{"formula": "monoclinic W2TiScC3", "sg": "Cm", "xc": "DFT (r2SCAN)", "average interband contribution to Im(ε) in the 800–2500 nm range": 24}
{"formula": "monoclinic Au4AgHf", "sg": "C2/m", "xc": "DFT (r2SCAN)", "average interband contribution to Im(ε) in the 800–2500 nm range": 21}
{"formula": "tetragonal Au2Hf", "sg": "I4/mmm", "xc": "DFT (r2SCAN)", "average interband contribution to Im(ε) in the 800–2500 nm range": 22}
{"formula": "FeIr3", "sg": "I4/mmm", "xc": "DFT (r2SCAN)", "average interband contribution to Im(ε) in the 800–2500 nm range": 68}